Computed values

* gas-phase reaction F2 → 2 F: a collision-limit estimate on ωB97M(2)//PBE0-D3(BJ) with Lindemann falloff (remark: not checked against measurements) log₁₀ kub (s⁻¹), upper bound at T = 300 °C and p(N2) = 100 Pa -6.2
* gas-phase reaction Al(CH3)2Br → Al(CH3)Br + CH3: a collision-limit estimate on CCSD(T)//PBE0-D3(BJ) with Lindemann falloff (remark: not checked against measurements) log₁₀ kub (s⁻¹), upper bound at T = 300 °C and p(N2) = 100 Pa -13.3
* gas-phase reaction NbOCl3 → NbCl3 + O: a collision-limit estimate on CCSD(T)//PBE0-D3(BJ) with Lindemann falloff (remark: not checked against measurements) log₁₀ kub (s⁻¹), upper bound at T = 300 °C and p(N2) = 100 Pa -48.8
* the gas-phase reaction AlCl3 → AlCl2 + Cl: a collision-limit estimate on ωB97M-V//PBE0-D3(BJ) with Lindemann falloff (remark: not checked against measurements) log₁₀ kub (s⁻¹), upper bound at T = 300 °C and p(N2) = 100 Pa -30.4
* gas-phase reaction SiHCl3 → SiHCl2 + Cl: a collision-limit estimate on r²SCAN-D4//PBE0-D3(BJ) with Lindemann falloff (remark: not checked against measurements) log₁₀ kub (s⁻¹), upper bound at T = 300 °C and p(N2) = 100 Pa -24.9
* gas-phase reaction Co(tmeda)Cl2 → Co(tmeda)Cl + Cl, tmeda: tetramethylethylenediamine: a collision-limit estimate on ωB97M(2)//PBE0-D3(BJ) with Lindemann falloff (remark: not checked against measurements) log₁₀ kub (s⁻¹), upper bound at T = 300 °C and p(N2) = 100 Pa -18.5
* the gas-phase reaction PtF4 → PtF3 + F: a collision-limit estimate on r²SCAN-D4//PBE0-D3(BJ) with Lindemann falloff (remark: not checked against measurements; spin-orbit coupling is treated only roughly) log₁₀ kub (s⁻¹), upper bound at T = 300 °C and p(N2) = 100 Pa -15.0
* gas-phase reaction Cl2 → 2 Cl: a collision-limit estimate on ωB97M(2)//PBE0-D3(BJ) with Lindemann falloff (remark: not checked against measurements) log₁₀ kub (s⁻¹), upper bound at T = 300 °C and p(N2) = 100 Pa -14.1
* gas-phase reaction CH3I → CH3 + I: a collision-limit estimate on PBE0-D3(BJ) with Lindemann falloff (remark: not checked against measurements) log₁₀ kub (s⁻¹), upper bound at T = 300 °C and p(N2) = 100 Pa -9.1
* the gas-phase reaction SiH3N(CH3)2 → SiH3NCH3 + CH3: a collision-limit estimate on PBE0-D3(BJ) with Lindemann falloff (remark: not checked against measurements) log₁₀ kub (s⁻¹), upper bound at T = 300 °C and p(N2) = 100 Pa -12.0
* gas-phase reaction Al(CH2CHCH2)I2 → AlI + CH2CHCH2I: transition-state theory on PBE0-D3(BJ) with Lindemann falloff (remark: the same calculation in ωB97M-V missed its lab check on main-group rates; the saddle lies below the separated products; a bond opens before this saddle, over an unknown barrier) log₁₀ kub (s⁻¹), upper bound at T = 300 °C and p(N2) = 100 Pa -8.2
* gas-phase reaction Co(tmeda)Cl2 → Co(CH3N(CH2)CH2CH2N(CH3)CH3)Cl + HCl, tmeda: tetramethylethylenediamine: transition-state theory on ωB97M-V with Lindemann falloff (remark: this method missed its lab check on main-group rates; the saddle lies below the separated products; a ground state's spin is unsure; a bond opens before this saddle, over an unknown barrier) log₁₀ kub (s⁻¹), upper bound at T = 300 °C and p(N2) = 100 Pa -8.6
* the gas-phase reaction AlH2Br → AlHBr + H: a collision-limit estimate on r²SCAN-D4//PBE0-D3(BJ) with Lindemann falloff (remark: not checked against measurements) log₁₀ kub (s⁻¹), upper bound at T = 300 °C and p(N2) = 100 Pa -17.9
* gas-phase reaction Ni(CH2CHCH2)2 → Ni(CH2CHCH2) + CH2CHCH2: a collision-limit estimate on r²SCAN-D4//PBE0-D3(BJ) with Lindemann falloff (remark: not checked against measurements) log₁₀ kub (s⁻¹), upper bound at T = 300 °C and p(N2) = 100 Pa -11.8
* gas-phase reaction Al(N(CH3)2)Cl2 → Al(CH3NCH2)Cl2 + H: a collision-limit estimate on ωB97M(2)//PBE0-D3(BJ) with Lindemann falloff (remark: not checked against measurements) log₁₀ kub (s⁻¹), upper bound at T = 300 °C and p(N2) = 100 Pa -17.2
* the gas-phase reaction Al(CH3)ClF → AlClF + CH3: a collision-limit estimate on ωB97M(2)//PBE0-D3(BJ) with Lindemann falloff (remark: not checked against measurements) log₁₀ kub (s⁻¹), upper bound at T = 300 °C and p(N2) = 100 Pa -14.8
* gas-phase reaction Sc(Me-amd)3 → Sc(Me-amd)2 + Me-amd, Me-amd: N,N'-dimethylacetamidinate: a collision-limit estimate on PBE0-D3(BJ) with Lindemann falloff (remark: not checked against measurements) log₁₀ kub (s⁻¹), upper bound at T = 300 °C and p(N2) = 100 Pa -20.2
* gas-phase reaction AlH2(MeCp) → AlH(MeCp) + H: a collision-limit estimate on ωB97M(2)//PBE0-D3(BJ) with Lindemann falloff (remark: not checked against measurements) log₁₀ kub (s⁻¹), upper bound at T = 300 °C and p(N2) = 100 Pa -14.0
* gas-phase reaction CH3C(CH2)NCCH2 → CH3CCH2 + CH2CN: a collision-limit estimate on ωB97M(2)//PBE0-D3(BJ) with Lindemann falloff (remark: not checked against measurements) log₁₀ kub (s⁻¹), upper bound at T = 300 °C and p(N2) = 100 Pa -5.7
* gas-phase reaction Sc(Me-amd)3 → Sc(CH3NC(CH3)NCH2)(Me-amd) + HMe-amd, HMe-amd: N,N'-dimethylacetamidine, Me-amd: N,N'-dimethylacetamidinate: transition-state theory on PBE0-D3(BJ) with Lindemann falloff (remark: the same calculation in ωB97M-V missed its lab check on main-group rates; the saddle lies below the separated products; a bond opens before this saddle, over an unknown barrier) log₁₀ kub (s⁻¹), upper bound at T = 300 °C and p(N2) = 100 Pa -8.2
* gas-phase reaction Ru(dmpd)2 → Ru(CH3C(CH2)CHC(CH2)CH2) + Hdmpd, Hdmpd: 2,4-dimethyl-1,3-pentadiene, dmpd: 2,4-dimethylpentadienyl: transition-state theory on r²SCAN-D4//PBE0-D3(BJ) with Lindemann falloff (remark: the same calculation in ωB97M-V missed its lab check on main-group rates; the saddle lies below the separated products) log₁₀ kub (s⁻¹), upper bound at T = 300 °C and p(N2) = 100 Pa -14.3
* gas-phase reaction AlBr2Cl → AlBrCl + Br: a collision-limit estimate on CCSD(T)//PBE0-D3(BJ) with Lindemann falloff (remark: not checked against measurements) log₁₀ kub (s⁻¹), upper bound at T = 300 °C and p(N2) = 100 Pa -23.7
* gas-phase reaction RhH(CO)4 → Rh(CO)4 + H: a collision-limit estimate on r²SCAN-D4//PBE0-D3(BJ) with Lindemann falloff (remark: not checked against measurements) log₁₀ kub (s⁻¹), upper bound at T = 300 °C and p(N2) = 100 Pa -8.5
* the gas-phase reaction Al(CH3CH2CH2CH2)(CH3)2 → Al(CH3)2 + CH3CH2CH2CH2: a collision-limit estimate on ωB97M-V//PBE0-D3(BJ) with Lindemann falloff (remark: not checked against measurements) log₁₀ kub (s⁻¹), upper bound at T = 300 °C and p(N2) = 100 Pa -11.0
* gas-phase reaction cyclo[C(CCH2)CHCHCHCH] → cyclo[C(CCH)CHCHCHCH] + H: a collision-limit estimate on r²SCAN-D4//PBE0-D3(BJ) with Lindemann falloff (remark: not checked against measurements) log₁₀ kub (s⁻¹), upper bound at T = 300 °C and p(N2) = 100 Pa -13.6
* gas-phase reaction SiF4 → SiF3 + F: a collision-limit estimate on CCSD(T)//PBE0-D3(BJ) with Lindemann falloff (remark: not checked against measurements) log₁₀ kub (s⁻¹), upper bound at T = 300 °C and p(N2) = 100 Pa -45.1
* gas-phase reaction SiI3CH2CHCH2 → SiI2CH2CHCH2 + I: a collision-limit estimate on ωB97M(2)//PBE0-D3(BJ) with Lindemann falloff (remark: not checked against measurements) log₁₀ kub (s⁻¹), upper bound at T = 300 °C and p(N2) = 100 Pa -10.1
* the gas-phase reaction CH2CHNCH2 → CH2CH + CH2N: a collision-limit estimate on ωB97M(2)//PBE0-D3(BJ) with Lindemann falloff (remark: not checked against measurements) log₁₀ kub (s⁻¹), upper bound at T = 300 °C and p(N2) = 100 Pa -15.1
* gas-phase reaction MoOCl2 → MoOCl + Cl: a collision-limit estimate on CCSD(T)//PBE0-D3(BJ) with Lindemann falloff (remark: not checked against measurements) log₁₀ kub (s⁻¹), upper bound at T = 300 °C and p(N2) = 100 Pa -24.4
* gas-phase reaction MoO2 → MoO + O: a collision-limit estimate on r²SCAN-D4//PBE0-D3(BJ) with Lindemann falloff (remark: not checked against measurements) log₁₀ kub (s⁻¹), upper bound at T = 300 °C and p(N2) = 100 Pa -48.2
* gas-phase reaction Al(CH3CH(CH2)CH3)2(EtCp) → Al(CH3CH(CH2)CH3)(EtCp)(CH3) + CH3CHCH2: transition-state theory on CCSD(T)//PBE0-D3(BJ) with Lindemann falloff (remark: the same calculation in ωB97M-V missed its lab check on main-group rates; a bond opens before this saddle, over an unknown barrier) log₁₀ kub (s⁻¹), upper bound at T = 300 °C and p(N2) = 100 Pa -3.9
* gas-phase reaction CH3C(CH2)NC(CH3)NC(CH3)CH3 → CH3C(CH2)NCNC(CH3)CH3 + CH3: a collision-limit estimate on PBE0-D3(BJ) with Lindemann falloff (remark: not checked against measurements) log₁₀ kub (s⁻¹), upper bound at T = 300 °C and p(N2) = 100 Pa -9.9